{"formula": "hexagonal Hf2GaC", "sg": "P63/mmc", "xc": "LDA", "average volume per atom [Å3/atom]": 15.5}
{"formula": "Ti2Ru3Al", "sg": "P4/mmm", "xc": "PBEsol", "remark": "without LO-TO splitting", "highest optical phonon frequency at Γ [cm-1]": 371}
{"formula": "orthorhombic LiTiNO", "sg": "Pmmn", "xc": "GW (G0W0 from HSE06)", "calculated direct band gap [eV]": 2.497}
{"formula": "In5P3As2", "sg": "Imm2", "xc": "PBEsol", "remark": "without LO-TO splitting", "highest optical phonon frequency at Γ [cm-1]": 321}
{"formula": "tetragonal Li5PO", "sg": "P4/mmm", "xc": "RPA@r²SCAN", "ΔHf [eV atom⁻¹]": -1.17}
{"formula": "orthorhombic Hf2ZrIn3", "sg": "Cmmm", "xc": "r2SCAN", "ΔHf [eV atom⁻¹]": -0.32}
{"formula": "rhombohedral Cd2ScIn3O8", "sg": "R-3m", "xc": "CAM-B3LYP", "calculated VBM–CBM gap [eV]": 5.96}
{"formula": "rhombohedral LaAuGa2", "sg": "R-3m", "xc": "PBEsol", "ΔHf [eV atom⁻¹]": -0.67}
{"formula": "monoclinic K4HClBr2", "sg": "P2/m", "case": "+1.5% biaxial strain parallel to (001)", "xc": "PBEsol", "wavenumber of the lowest-lying optical phonon at the Brillouin zone centre (negative if imaginary) [cm-1]": 44.96, "average electronic part of the relative permittivity": 2.601, "n_avg (long-wavelength limit, mean over directions)": 1.613}
{"formula": "tetragonal LaPdZnGa2", "sg": "I-4m2", "xc": "r²SCAN+D3(BJ)-ATM", "electronic density of states near the Fermi level (within about 0.2 eV) [states/eV per atom]": 0.600}
{"formula": "trigonal SrInP", "sg": "P3m1", "xc": "MVS", "me* [m_e]": 0.53}
{"formula": "monoclinic Na4AuIBrCl", "sg": "P2/m", "case": "uniaxially strained by +1.6% along [001]", "xc": "r2SCAN", "wavenumber of the lowest-lying optical phonon at the Brillouin zone centre (negative if imaginary) [cm-1]": 37.34, "average electronic part of the relative permittivity": 3.454, "n_avg (long-wavelength limit, mean over directions)": 1.859}
{"formula": "tetragonal SrZn2SnGe", "sg": "I4mm", "xc": "HISS", "calculated VBM–CBM gap [eV]": 0.00}
{"formula": "C54 titanium digermanide", "sg": "Fddd", "case": "-1% biaxial strain parallel to (100)", "xc": "PBEsol", "calculated VBM–CBM gap [eV]": 0.00, "measured": "unstrained TiGe2 (Fddd): band gap = 0 eV (metallic, no gap)"}
{"formula": "tetragonal Mg3Si2", "sg": "P4/mbm", "xc": "PBEsol", "electronic density of states near the Fermi level (within about 0.2 eV) [states/eV per atom]": 0.275}
{"formula": "orthorhombic K2Li2TiSe4", "sg": "C222", "xc": "r2SCAN", "crystallographic density Dx [g cm⁻³]": 3.090, "average nearest-neighbour interatomic distance [Å]": 2.671, "unit cell dimension a [Å]": 6.090, "length of lattice vector b [Å]": 13.27, "lattice parameter c [Å]": 6.059, "mean distance between the selenium site and the 3 closest atoms [Å]": 2.499}